cyclo[C(C(CH)(CH2))CH(O)CHC(C)CHCH]* on Ru(0001) by rev-vdW-DF2 (remark: this method missed its lab check) -> E_f [CH4(g)/H2O(g)/H2(g) reference] 9.31 eV
CH2CH2CH2CH2CH ring adsorbed on Rh(111) by optB88-vdW//rev-vdW-DF2 (remark: the same calculation in rev-vdW-DF2 missed its lab check; some starts fell apart, so it may be short-lived) -> E_f (vs. CH4(g), H2(g)) 3.30 eV
TaNF adsorbed on (10-11)-oriented ε-TaN terminated by nitrogen atoms by rev-vdW-DF2 (remark: this method missed its lab check) -> ΔEf [Ta(s), HF(g), NH3(g), H2(g) reference] -3.09 eV
Ti(CH3CH(CH3)O)(CH3C(CH3)O) adsorbed on Al-terminated γ-TiAl(110) by optB88-vdW//rev-vdW-DF2 (remark: the same calculation in rev-vdW-DF2 missed its lab check) -> ΔEf [Ti(s), CH4(g), H2O(g), H2(g) reference] 0.93 eV
cyclo[CH2CHCHCHCHCH] adsorbed on Mo/N-terminated β-Mo2N(001) by RPBE//rev-vdW-DF2 (remark: the same calculation in rev-vdW-DF2 missed its lab check) -> E_f (vs. CH4(g), H2(g)) 6.43 eV
CHCHCH(ads) on CoSi2(111) with Si termination by rev-vdW-DF2 (remark: this method missed its lab check) -> E_f (vs. CH4(g), H2(g)) 3.20 eV
interstitial H2O (molecular or as 2 OH) in a-In-Ga-Zn-O with In:Ga:Zn = 3:2:1, at a site beside a void where it rests at charge 0 as two hydroxyls, with O bonded to Ga at 1.92 Å, In at 2.19 Å, In at 2.40 Å, and O bonded to In at 2.07 Å, In at 2.13 Å, Fermi level at the conduction band minimum, against water vapour by HISS (remark: a learned potential made the glass; not checked against measurements, and a related check on crystals missed; without dispersion; one site in one model) -> formation energy in charge state 0 -1.30 eV
CH2CH2CH2CHCHCH ring adsorbed on Mo(110) by RPBE//rev-vdW-DF2 (remark: the same calculation in rev-vdW-DF2 missed its lab check) -> E_f (vs. CH4(g), H2(g)) 5.95 eV
NiCp adsorbed on Al/Ni-terminated NiAl(110) precovered with 12.2 Al per nm², supercell area of 1.64 nm² by optB88-vdW//rev-vdW-DF2 (remark: the same calculation in rev-vdW-DF2 missed its lab check on clean surfaces) -> energy of formation from Ni(s), CH4(g) and H2(g) 4.11 eV
O interstitial in amorphous In-Ga-Zn-O (In:Ga:Zn = 3:1:2), at a site where it rests at charge 0 as a peroxide ion, with O bonded to Ga at 1.86 Å, In at 2.27 Å, and O bonded to Zn at 2.02 Å, In at 2.32 Å, Fermi level at the conduction band minimum, against ½O2 by r²SCAN (remark: a learned potential made the glass; not checked against measurements, and a related check on crystals missed; one site in one model) -> formation energy in charge state 0 0.53 eV, formation energy in charge state -2 -0.26 eV
Ir(cyclo[CCHCHCHCH]) adsorbed on Si-terminated IrSi(011) (axes b < a < c) by r2SCAN+rVV10//rev-vdW-DF2 (remark: the same calculation in rev-vdW-DF2 missed its lab check) -> energy of formation from Ir(s), CH4(g) and H2(g) 6.14 eV
interstitial hydrogen near the interface between amorphous Al2O3 and the underlying amorphous InGa3Zn2O8, d = 6.4 Å from interface 1 into a-InGa3Zn2O8, bonding: 1 O (q = +1), 2 Zn (q = -1), EF = VBM of a-InGa3Zn2O8, reference: molecular H2 by HSE06 (remark: one site in one model; not checked against measurements) -> defect formation energy in charge state +1 -3.36 eV, defect formation energy in charge state -1 3.65 eV
Ru(PF3)2 adsorbed on Ru/Si-terminated CsCl-type RuSi(110) by r2SCAN+rVV10//rev-vdW-DF2 (remark: the same calculation in rev-vdW-DF2 missed its lab check) -> ΔEf [Ru(s), HF(g), PH3(g), H2(g) reference] -5.18 eV
interstitial Cl in amorphous Ga-Zn oxide (Ga:Zn = 1:5), at a site where it rests at charge -1 as a chloride ion, with Cl bonded to Zn at 2.37 Å, Zn at 2.41 Å, Zn at 2.81 Å, Fermi level at the conduction band minimum, against ½Cl2 by HSE06 (relaxed in HSE06) (remark: a learned potential made the glass; not checked against measurements; one site in one model) -> formation energy in charge state -1 -1.22 eV
SiF2I on Si-terminated tetragonal WSi2(112) by optB88-vdW//rev-vdW-DF2 (remark: the same calculation in rev-vdW-DF2 missed its lab check; some starts fell apart, so it may be short-lived) -> formation energy (gas-phase reference states: HF, SiH4, HI, H2) -4.37 eV
one Cl atom replacing one O atom in amorphous In-Zn oxide (In:Zn atomic ratio 1:3), O site with d(O–Zn) = 2.02 Å and d(O–In) = 2.11, 2.11, 2.45 Å in the defect-free cell, εF at CBM, μ = ½E(Cl2) and ½E(O2) by HSE06 (relaxed in HSE06) (remark: a learned potential made the glass; not checked against measurements; one site in one model) -> formation energy in charge state +1 1.83 eV